Calculated properties

With DFT-r2SCAN, we obtain for Pa3N4Se [P4/mmm] an absorptive part of the interband relative permittivity at 0.5 eV of 4.2, an absorptive part of the interband relative permittivity at 0.75 eV of 3.5, an absorptive part of the interband relative permittivity at 1 eV of 2.2, an absorptive part of the interband relative permittivity at 1.25 eV of 1.6, an absorptive part of the interband relative permittivity at 1.5 eV of 1.4 and an absorptive part of the interband relative permittivity at 2 eV of 1.1.
With DFT-r2SCAN, we obtain for LaPtZnGa2 [Imm2] a D(EF) of 0.44 per eV per atom.
Calculations on La2MgZnS5 [Cmc2_1] with DFT-r2SCAN yield a b-axis hole mass mh,b of 0.62 m₀, a mh* (∥ c) of 1.2 m₀ and a hole eff. mass (a direction) of 1.5 m₀.
With DFT-r2SCAN, we obtain for Ca2YAu [P4mm] an absorptive part of the interband relative permittivity at 3 eV of 2.8 and an absorptive part of the interband relative permittivity at 5 eV of 4.1.